Calculated properties

Task: estimate the GFN1-xTB (tight binding) result for SiGe (P-3m1).
Answer: cell volume per atom 23.2 Å³ per atom